Compound, Case, Theory, Remark, Result
LaCl3 (10-10) surface, "top La atom (originally bonded to 8 Cl) carrying 2 Br (the surface has 2 Cl fewer), A = 1.96 nm² per surface cell", r2SCAN+rVV10, -, Bader charge of the La atom 2.11 e; total Bader charge of the ligands -1.33 e; outward displacement of the La atom 0.01 Å; length of the La atom's shortest bond to the surface 2.90 Å; number of the La atom's remaining bonds to the surface 6
substitutional La at the Ta site in an amorphous SiO2 stack between TaN(001) electrodes with 4.0 extra O/nm², "at interface 1 in the electrode's terminating plane, bound to 5 N + 1 O, defect density 8.0×10¹³ per cm²", DFT-PBEsol, one site in one model; includes another atom's leaving its site, Bader charge of the La atom 1.88 e